Calculated properties

DFT (PBEsol) gives MgCd2Zn3O6 in P3m1, #156 a heat of formation of -1.47 eV per atom.

r2SCAN+rVV10 gives CdGePSb in I212121 a heat of formation of -0.02 eV per atom.

DFT (PBEsol) predicts that ZrGe4SiN8 in R3m, #160 has a heat of formation of -0.36 eV per atom.

HSE06 hybrid DFT predicts that Ti3HfIn2 in P4/mmm, #123 (remark: doubtful: it includes the strain energy of another functional's geometry) has a heat of formation of -0.14 eV per atom.

MACE-MPA-0 (machine-learned potential) predicts that Mg2Ta2Ti in I4/mmm, #139 has a heat of formation of 0.16 eV per atom.

PET-MAD-S 1.6 (machine-learned potential) gives SrLaGa4 in I-4m2, #119 a heat of formation of -0.70 eV per atom.

rVV10 predicts that Cu2ThBr6 in P-31m, #162 has a heat of formation of -1.28 eV per atom.

DFT-LDA gives Rh5Pt in P4/mmm (remark: doubtful: it includes the strain energy of another functional's geometry) a heat of formation of 0.01 eV per atom.

r2SCAN meta-GGA gives SeO2 in P212121, #19 (remark: doubtful: it includes the strain energy of another functional's geometry) a heat of formation of -0.68 eV per atom. Experiment gives SeO2 (P42/mbc) a formation enthalpy of -230 kJ/mol, or -0.795 eV/atom (298 K).

r2SCAN meta-GGA predicts that MgCuAgSiSe4 in I-4, #82 has a heat of formation of -0.62 eV per atom.

r2SCAN meta-GGA gives AlW2C2 in Immm, #71 a heat of formation of 0.13 eV per atom.

TM gives chalcopyrite CdSnSb2 (remark: doubtful: it includes the strain energy of another functional's geometry) a heat of formation of 0.05 eV per atom.